{"formula": "(1 1 0) Ag₂Se₃Sn surface", "sg": "No. 9", "xc": "r2SCAN+rVV10", "γ_surf [J m⁻²]": 0.37}